First-principles data

At the RPBE-D3(0) on r²SCAN+rVV10 geometries level, one B atom on free-standing monolayer h-BN with a six-atom hole (one ring) whose 6 rim atoms each carry one H (remark: barely checked against measurements; a lower state that displaces an atom of the sheet isn't counted) shows an adsorption energy at the most favorable site (isolated-atom reference, positive if exothermic) of 1.13 eV and an energy relative to an adatom on the pristine sheet, at its deepest site of -0.57 eV.

At the PBEsol on rescaled r²SCAN geometries level, the Ru-H pair (Ru on Al's site and interstitial H) in Al (space group Fm-3m) (108-site supercell, 3.34 Å apart, sharing 3 host neighbours, H beside 6 Al) (remark: not checked against measurements) shows an Eb (positive if bound) of -0.025 eV.

At the RPBE on rescaled r²SCAN geometries level, the Co-C pair (Co on Cu's site and interstitial C) in Cu (space group Fm-3m) (108-site supercell, 3.11 Å apart, sharing 3 host neighbours, C beside 6 Cu) (remark: not checked against measurements) shows an Eb (positive if bound) of -0.023 eV.

At the RPBE on r²SCAN+rVV10 geometries level, one Cr adatom on freestanding perfect 1H-WSe₂ monolayer with the in-plane lattice expanded by 4% biaxially (remark: the same calculation in r2SCAN+rVV10 missed its lab check) shows an adsorption energy at the most stable site, relative to the isolated atom (positive = bound) of 0.80 eV.

According to RPBE on r²SCAN+rVV10 geometries, a single Ta adatom on free-standing pristine monolayer h-BN under 6% biaxial tensile strain (remark: the same calculation in r2SCAN+rVV10 missed its lab check) has an adsorption energy at the most stable site, relative to the isolated atom (positive = bound) of 0.58 eV and an ETS (through-sheet penetration, free atom = 0) of 1.77 eV.

At the r2SCAN meta-GGA level, the defect pair of molybdenum and off-center fluorine, each replacing one ruthenium atom, in Ru (space group P6₃/mmc) (96-site cell, d_pair = 2.08 Å, site-to-site distance 2.65 Å, 2 host neighbors in common, CN(F–Ru) = 2) (remark: this method missed its lab check on indium's pairs in Cu and Ag; may include binding to the vacancy beside F; the interaction reaches far, so further shells and periodic images may matter) shows an Eb (positive if bound) of 0.458 eV.

According to RPBE on rescaled r²SCAN geometries, the C-H pair (interstitial C and interstitial H) in Mo (space group Im-3m) (108-site supercell) (remark: not checked against measurements; the interaction reaches far, so further shells and periodic images may matter) has a binding energy of the lowest-energy configuration found (positive = attractive) of 0.098 eV.

According to HSE06-D3(BJ) on r²SCAN+rVV10 geometries, one S atom on free-standing pristine monolayer 1H-WSe2 (remark: barely checked against measurements; a lower state that displaces an atom of the sheet isn't counted) has an adsorption energy at the most favorable site (isolated-atom reference, positive if exothermic) of 1.73 eV.